r2SCAN+rVV10 gives a (100) slab of Co2Ti2Y (I4/mmm) (8.2 Å slab) a surface energy of 2.15 J/m2.